DFT results

Ti4MgC2P (space group P-6m2, no. 187)
functional: r2SCAN+SOC
density of states within about 0.2 eV of the Fermi level: 0.639 states/eV per atom

rocksalt cadmium oxide, (001) in-plane biaxial strain of +2.4%, no out-of-plane cell relaxation
functional: BLYP
density of states within about 0.2 eV of the Fermi level: 0.299 states/eV per atom
mean Fermi velocity: 2.027 10⁵ m/s
energy relative to the unstrained cell: 12.89 meV/atom
mean in-plane stress, positive in tension: 5.488 GPa

Ti3Rh (space group Fm-3m)
functional: r²SCAN
remark: not the ground state; doubtful: the cells may be in different spin or electronic states, so their differences needn't come from the stated change
density of states within about 0.2 eV of the Fermi level: 0.639 states/eV per atom
mean Fermi velocity: 2.294 10⁵ m/s

PtPd3Ge2Si2 (space group Amm2, no. 38)
functional: DFT-LDA
density of states within about 0.2 eV of the Fermi level: 0.226 states/eV per atom

CdLu3N (space group Pm-3m, no. 221)
functional: TM
density of states within about 0.2 eV of the Fermi level: 0.769 states/eV per atom

Zr2PdSi2 (space group Immm)
functional: HSE
density of states within about 0.2 eV of the Fermi level: 0.441 states/eV per atom

NbW2 (space group Cmme, no. 67)
functional: HSE
density of states within about 0.2 eV of the Fermi level: 0.399 states/eV per atom

TiPt2Se4Te2 (space group P-3m1, no. 164)
functional: mTASK
density of states within about 0.2 eV of the Fermi level: 0.234 states/eV per atom
spin polarisation near the Fermi level: 75.12 %
largest spin moment on one atom: 0.293 μB

NiRh2Al3 (space group P-3m1, no. 164)
functional: rSCAN
density of states within about 0.2 eV of the Fermi level: 0.605 states/eV per atom

LaNi2P2 (space group I4/mmm, no. 139), pressurized to 2.5 GPa
functional: SCAN
density of states within about 0.2 eV of the Fermi level: 0.355 states/eV per atom

NiAuPb2 (space group P-3m1, no. 164), (10-10) in-plane biaxial strain of -3.6%, no out-of-plane cell relaxation
functional: N12-SX
density of states within about 0.2 eV of the Fermi level: 0.361 states/eV per atom
mean Fermi velocity: 10.57 10⁵ m/s

Ba2MgIn3 (space group Cm, no. 8), biaxial ε∥ = -1.5%, (001) plane
functional: GGA-PBEsol
density of states within about 0.2 eV of the Fermi level: 0.570 states/eV per atom
energy relative to the unstrained cell: 3.127 meV/atom
mean in-plane stress, positive in tension: -1.119 GPa

Y2CuZnAs2O2 (space group P-4m2, no. 115), biaxial ε∥ = +1.6%, (110) plane
functional: HSE
density of states within about 0.2 eV of the Fermi level: 0.148 states/eV per atom
energy relative to the unstrained cell: 4.163 meV/atom
mean in-plane stress, positive in tension: 2.345 GPa

In3GaBi4 (space group P-4m2)
functional: r2SCAN+SOC
density of states within about 0.2 eV of the Fermi level: 0.129 states/eV per atom

CaCu5Si (space group P4/mmm, no. 123)
functional: LDA (VWN)
density of states within about 0.2 eV of the Fermi level: 0.274 states/eV per atom

Fe2In3 (space group P-3m1)
functional: HSEsol
density of states within about 0.2 eV of the Fermi level: 0.234 states/eV per atom
spin polarisation near the Fermi level: -14.04 %
largest spin moment on one atom: 2.941 μB

Sr2MgCu (space group P4mm), on the lattice of Sr2MgAg
functional: rVV10
density of states within about 0.2 eV of the Fermi level: 0.562 states/eV per atom

TiTa2VC3 (space group R3m, no. 160)
functional: BEEF-vdW
density of states within about 0.2 eV of the Fermi level: 0.653 states/eV per atom

TiTaGaC (space group P-3m1, no. 164)
functional: GGA-PBEsol
density of states within about 0.2 eV of the Fermi level: 0.289 states/eV per atom

Ti6O (space group P-31m, no. 162), +3.6% axial strain in the [0001] direction
functional: r²SCAN
density of states within about 0.2 eV of the Fermi level: 0.773 states/eV per atom
energy relative to the unstrained cell: 14.95 meV/atom
uniaxial stress, positive in tension: 8.375 GPa

Au3B2 (space group R-3c, no. 167), lattice fixed to that of Pt3B2
functional: PBEsol+SOC
density of states within about 0.2 eV of the Fermi level: 0.346 states/eV per atom

RuCuSn (space group P4/nmm, no. 129)
functional: HSE
density of states within about 0.2 eV of the Fermi level: 0.378 states/eV per atom

NbNi2Cu (space group P4/mmm, no. 123)
functional: r²SCAN
density of states within about 0.2 eV of the Fermi level: 1.022 states/eV per atom
mean Fermi velocity: 2.770 10⁵ m/s

NiAs-type RhBi
functional: HISS
density of states within about 0.2 eV of the Fermi level: 0.384 states/eV per atom
mean Fermi velocity: 9.737 10⁵ m/s